First-principles data

formula & case & method & remark & defect formation energy, E$_{F}$ set by the metal electrode, μ from the total energies of the O$_{2}$ and N$_{2}$ molecules [eV] \\
\hline
N site occupied by O in a stack of amorphous HfO$_{2}$ between two TiN(001) contacts & at interface 1 in the electrode's terminating plane, bound to 5 Ti, defect density 8.6×10¹³ per cm² & HSE06 & one site in one model; not checked against measurements & -2.35 \\